Computed values

| Compound | Symmetry | System | lab value | Theory | Remark | Result |
|---|---|---|---|---|---|---|
| Ag₂CuTaTe₄ | P4̄2m, tetragonal | - | - | DD-PBE0 | - | calculated width of the largest electronic gap close to EF 1.847 eV; calculated E_gap (HOMO-LUMO) 1.847 eV |
| Mg₂InVO₆ | R3, rhombohedral | - | - | r²SCANh | - | calculated width of the largest electronic gap close to EF 3.001 eV; calculated E_gap (HOMO-LUMO) 3.001 eV |
| Ba₂OsInO₆ | Fm3̄m, cubic | - | - | HSE06 | not the ground state | calculated width of the largest electronic gap close to EF 2.246 eV; calculated E_gap (HOMO-LUMO) 2.246 eV; maximum local spin moment 2.160 μ_B |
| CdCN2 | R-3m | As substituting for N, 1 in 16 | - | GW (G0W0 from r²SCAN) | - | calculated width of the largest electronic gap close to EF 3.046 eV; calculated E_gap (HOMO-LUMO) 3.046 eV |
| SrGe2O5 | C2/c | Rb substituting for Sr, 1 in 4 | - | WC | - | calculated width of the largest electronic gap close to EF 1.954 eV; calculated E_gap (HOMO-LUMO) 0.025 eV |
| nickel(II) diselenite | C2/c, monoclinic | Fe_Ni center, 1 of 4 replaced | - | HISS | doubtful | calculated width of the largest electronic gap close to EF 4.388 eV |
| Ba₃SrO₄ | Cmmm, orthorhombic | S_O center (next to 4 Ba and 2 Sr), x_S = 6.25% | - | LMBJ | - | calculated width of the largest electronic gap close to EF 3.568 eV; calculated E_gap (HOMO-LUMO) 3.568 eV |
| WMoS₂Se₂ | - | N_S center (next to 2 Mo and 1 W) in a sheet, 1 of 12 replaced | - | r²SCAN+rVV10 | - | calculated width of the largest electronic gap close to EF 1.059 eV; calculated E_gap (HOMO-LUMO) 0.251 eV |
| ZnGeO3 | Pnma | Ga substituting for Ge, 1 in 8 | - | HSE06 | - | calculated width of the largest electronic gap close to EF 3.709 eV; calculated E_gap (HOMO-LUMO) 0.000 eV; net spin magnetization integrated over the cell 1 μ_B; maximum local spin moment 0.104 μ_B |
| InAl₂As₂Sb | Pm, monoclinic | Ti_In center (next to 3 As and 1 Sb), 1 of 4 replaced | - | r²SCAN | - | calculated width of the largest electronic gap close to EF 0.359 eV; calculated E_gap (HOMO-LUMO) 0.359 eV |
| 2H-tungsten disulphide | - | Sn_W center, 1 of 8 replaced | undoped WS2 (2H, P63/mmc): band gap 1.35 eV (single crystal, 300 K, indirect, optical absorption) | LDA | - | calculated width of the largest electronic gap close to EF 0.576 eV; calculated E_gap (HOMO-LUMO) 0.000 eV |
| SnSi2N4 | Cc | C substituting for N (site 2 of 4), 1 in 16 | - | PBE0 | - | calculated width of the largest electronic gap close to EF 3.115 eV; calculated E_gap (HOMO-LUMO) 3.115 eV; net spin magnetization integrated over the cell 1 μ_B; maximum local spin moment 0.398 μ_B |